DFT results

Within r2SCAN, a native molybdenum interstitial (Moᵢ) in tetragonal gadolinium molybdate (remark: with the framework broken) is found to have a binding energy of a single interstitial Mo atom of -3.01 eV.

Within LDA, the Ca-Ni-Zn-Al compound CaNi₃ZnAl [P6̄m2, no. 187] is found to have a calculated bandgap of 0.00 eV.

ordered AgGaTe₁.₅S₀.₅ [C2, no. 5] was studied in r2SCAN+rVV10, where its E_form of the lowest-energy stoichiometric antisite pair equals 1.13 eV.

Within the study of adsorption in HSE06 (starting from r2SCAN's structures), the (1 0 0) face of Ti₅GeSb₂ [I4/mcm, no. 140] is found to have a HSE06 adsorption energy of H of -1.25 eV, a HSE06 adsorption energy of N of -2.91 eV and a ΔΔE_ads(H − N) from HSE06 hybrid DFT of 1.664 eV.

LaAg(CO₃)₂ [C2/c, no. 15] was studied in r2SCAN+rVV10, where its magnetic moment equals 0.00 μ_B/atom.

Pd in dilute solid solution in Nb₂C (diniobium carbide) [P3̄m1, no. 164] was studied in r2SCAN, where its solution energy of Pd on the Nb site equals 1.70 eV, its ΔH_sol(Pd on Nb site) at saturation equals 2.23 eV, its relaxation volume of Pd on the Nb site equals -2.7 Å3 and its solute–vacancy binding energy of Pd substituting for Nb equals 1.31 eV.

AgCrP2Se6 [C2] was studied in r2SCAN+rVV10, where its volume per atom equals 23.3 A^3/atom.

Within r2SCAN, Li2RhO3 [C2/m] is found to have a volume per atom of 8.8 A^3/atom.